DFT results

At the DD-PBE0 level, a substitutional nitrogen impurity (N_O) in amorphous In-Ga-Zn-O of composition In:Ga:Zn = 3:1:2 (O site, original bond lengths Ga–O 1.85 Å, Zn–O 2.02 and 2.05 Å, In–O 2.11 Å) (remark: a learned potential made the glass; not checked against measurements, and a related check on crystals missed; a single hole may be bound too weakly; one site in one model; includes a lasting rearrangement of the glass) shows an effective U parameter (correlation energy) of -0.60 eV. At the harmonic transition-state theory on rev-vdW-DF2 level, the reaction Ru(acac)3* → Ru(acac)2* + acac* on Ru(0001) precovered with 1.3 acac per nm² (1.59 nm² cell, acac: acetylacetonate) (remark: this method missed its lab check on clean surfaces' barriers; the barrier may be too high, as the path starts above the reactants' lowest state; any barrier to entering the layer is left out; DFT didn't follow the whole path; may be too fast, as any rise to the separated fragments isn't counted) shows a log10 of the reactive sticking coefficient at 300 °C, neglecting site blocking by the layer of 0.0. According to optB88-vdW//r²SCAN+rVV10, the reaction O-H* + Ru(EtCp)2 → O-Ru(EtCp)* + EtCpH (Ru(EtCp)2 = bis(ethylcyclopentadienyl)ruthenium) at a full inhibitor layer of bis(dimethylamino)dimethylsilane (bound by SiMe2(NMe2)2 + H* → SiC4H12N* + C2H7N; 1.8 per nm²) on amorphous Al2O3 with 7.2 OH/nm² (surface cell area 1.11 nm²) (remark: not checked against measurements; one patch of a glass that a learned potential made; the slab has a lower form) has a transition-state level, with the zero of energy at the separated reactants of 2.30 eV, an energy barrier with respect to the adsorbed state of 3.25 eV, a transition-state destabilization by the inhibitor (positive if raised), inhibited minus uninhibited surface at their respective best sites of 1.76 eV, a final-state energy with products adsorbed, relative to reactants at infinite separation of 1.86 eV and a reaction energy from the separated reactants to the separated products of 2.65 eV. At the HSE06 + Boltzmann transport with a constant mean free path level, HgPt2Se3 [P-3m1] (r2SCAN structure) (remark: the same calculation in r2SCAN missed its lab check; this method found a gap on its coarse mesh, which may be false) shows an ordinary Hall coefficient R_0 at 295 K in a weak field parallel to a (negative for electron-like carriers) of -13.1 ×10⁻¹⁰ m³/C, an ordinary Hall resistivity per unit field ρ_H/B at 295 K for weak B along c (negative for electron-like conduction) of -43.2 ×10⁻¹⁰ m³/C and an ordinary Hall coefficient R_0 in the weak-field limit at 295 K, averaged over directions (negative for electron-like carriers) of -23.1 ×10⁻¹⁰ m³/C. At the r2SCAN meta-GGA level, Cl on O's site in amorphous In-Ga-Zn oxide (In:Ga:Zn = 2:1:2) (at an O site originally bonded to Ga at 1.94 Å, Zn at 1.98 Å, Zn at 1.99 Å, In at 2.22 Å, Fermi level at the conduction band minimum, against ½Cl2 and ½O2) (remark: a learned potential made the glass; not checked against measurements; one site in one model; in a larger cell the conduction band may take its electrons; includes a lasting rearrangement of the glass) shows an E^f (q = -1) of 3.73 eV. At the transition-state theory on optB88-vdW//r²SCAN+rVV10 (no better than guessing on published processes) level, the initial uptake of MoO2Cl2 after the inhibitor (dimethylamino)trimethylsilane (100 Pa; a layer with a one-molecule gap in each cell wherever it stays) on TiN(111) with a full O layer on the sites of the next N layer and one third of the O terminated by H, versus amorphous HfO2 (6.7 OH/nm²) (precursor pressure of 10 Pa) (remark: r2SCAN+rVV10 missed its lab check on sticking probabilities; first steps on ideal surfaces, not a film's selectivity; one patch of a glass that a learned potential made; the limits are for a further step that takes 1 s or no time; this approach missed its lab check on selectivity; uptake on oxidised TiN is rough) shows a lower-bound log₁₀ uptake-rate ratio, oxidised TiN/HfO2, at 250 °C of -1.2 and an upper limit of lg(R_TiN,ox/R_HfO2) at T = 250 °C of 0.0. At the rev-vdW-DF2 level, inward diffusion of N at the Si-terminated hexagonal MoSi2(10-11) surface (from the most stable adsorbed state of N to its most stable absorbed state at depth ≤ 2.15 Å, at 1.4 atoms/nm²) (remark: not checked against measurements) shows an overall electronic energy barrier (w/o ZPVE) of 1.20 eV, a zero-point energy correction to the barrier of -0.03 eV and a pre-exp. factor (300 °C) of 8.3e+12 s⁻¹. At the HSE06-D3//r²SCAN+rVV10 level, SiMe(NMe2)3 adsorbed on α-cristobalite SiO2(101) with 4.9 single silanols per nm² (associative (non-dissociative) adsorption at 0.61 nm⁻²) (remark: the same calculation in r2SCAN+rVV10 missed its lab check) shows an adsorption energy (negative if bound) of -1.04 eV. According to LC-ωPBE-D3(BJ)/SMD//B3LYP-D4, aqueous-phase Ge–H bond breaking by F⁻ attack on a Ge(GeH3)F2–H cluster representing germanium (extra explicit waters: 3, etchant: 1 M, mechanism: associative, path: alternative to the lowest found) (remark: this method missed its lab check; rough, as a constrained structure stands in for a saddle; ωB97M-V's barriers for Ge and SiGe are far above those from measured etch rates) has a Gibbs free energy of activation ΔG‡ at 25 °C for the greatest climb from the reactants or any previously reached minimum of 150.7 kJ/mol. At the r²SCAN + dilute-defect thermodynamics with r²SCAN vibrations level, interstitial lithium (Li_{i}) in Al3Li [#221] (Li-Li dumbbell on the Li site, approximately along ⟨001⟩) (remark: not checked against measurements) shows a log10 of the equilibrium defect concentration per lattice site at 400 °C in the stoichiometric crystal of -14.2, a base-10 logarithm of the equilibrium number of defects per lattice site at 400 °C in off-stoichiometric material with 0.2 at.% excess aluminum of -14.3 and a base-10 logarithm of the equilibrium number of defects per lattice site at 400 °C in off-stoichiometric material with 0.2 at.% excess lithium of -14.2. According to detailed balance with unit sticking on rev-vdW-DF2, (110)-oriented IrAl with Al(N(CH3)2)2Cp adsorbed on its Al/Ir-terminated surface (remark: this method missed its lab check on binding energies) has a log10 k_des (s⁻¹) at 200 °C of -16.6, a log10 k_des (s⁻¹) at 300 °C of -10.0 and a log10 k_des (s⁻¹) at 400 °C of -5.4. At the HSE06 ΔSCF level, the mean line of the regular Ga atoms inside the GaAs in a stack of commensurately strained Al0.25Ga0.75As on (001) GaAs (remark: one small model of the interface; the alloy is an ordered stand-in) shows an E_B(Ga 2p, solid, from GaAs VBM) − E_B(Ga 2p, GaCl3 gas, from E_vac) of -9.68 eV.